With r²SCAN, we obtain for an O atom (bonded to 1 In and 3 Zn; 2.71 Å from the defect) at an O vacancy holding one H (charge +1; as H on metal; the missing O was bonded to 2 Ga and 1 Zn; nearest metals Zn at 2.2 Å, Ga at 2.2 Å, Ga at 2.4 Å, Zn at 2.8 Å and Ga at 3.2 Å) in InGaZnO₄ in the amorphous phase (remark: not checked against measurements; a learned potential made the glass; without the cell's charged background, about 0.2 eV higher per unit of positive charge; with the core hole its sign may differ) an initial-state oxygen 1s core-electron binding energy minus its mean value in the film without defects of 0.31 eV and an initial-state ΔBE(O 1s) vs. the same atom without the defect of -0.02 eV.